* acetylacetone (enol) adsorbed on Ge(100)-(2×1), with one H on each dimer atom, associative (non-dissociative) adsorption at 0.78 nm⁻²: r²SCAN+rVV10 shortest nonbonded distance from adsorbate O to surface Ge 3.28 Å, largest change in O-H bond length on adsorption -0.016 Å